Calculated properties

Within r2SCAN meta-GGA, Ni2PdPt (P4/mmm) is found to have a reflectance at 450 nm of 65 %, a reflectance at 550 nm of 70 %, a reflectance at 633 nm of 72 % and a reflectance at 650 nm of 72 %.
tetragonal Cu4Au5Al (P4/mmm, No. 123) was studied in r2SCAN meta-GGA, where its reflectance at 450 nm equals 54 %, its reflectance at 550 nm equals 72 %, its reflectance at 633 nm equals 81 % and its reflectance at 650 nm equals 83 %.
Within r2SCAN meta-GGA, tetragonal Sc2Au2Al (P4/mbm, No. 127) is found to have a reflectance at 450 nm of 54 %, a reflectance at 550 nm of 53 %, a reflectance at 633 nm of 57 % and a reflectance at 650 nm of 59 %.
Within r2SCAN meta-GGA, CaYPt4 (F-43m) is found to have a reflectance at 450 nm of 59 %, a reflectance at 550 nm of 57 %, a reflectance at 633 nm of 52 % and a reflectance at 650 nm of 51 %.
Within r2SCAN+rVV10, orthorhombic CaBi5 (Cmmm, No. 65) is found to have a reflectance at 450 nm of 73 %, a reflectance at 550 nm of 75 %, a reflectance at 633 nm of 73 % and a reflectance at 650 nm of 72 %.
Within r2SCAN meta-GGA, tetragonal Sr2Au4Ge3Bi (P-4m2, No. 115) is found to have a reflectance at 450 nm of 49 %, a reflectance at 550 nm of 47 %, a reflectance at 633 nm of 47 % and a reflectance at 650 nm of 48 %.
Within r2SCAN+rVV10, orthorhombic BaAu3Sb (Cmcm, No. 63) is found to have a reflectance at 450 nm of 50 %, a reflectance at 550 nm of 56 %, a reflectance at 633 nm of 53 % and a reflectance at 650 nm of 54 %.
Within r2SCAN meta-GGA, LaPt (Cmcm) is found to have a reflectance at 450 nm of 46 %, a reflectance at 550 nm of 42 %, a reflectance at 633 nm of 40 % and a reflectance at 650 nm of 39 %.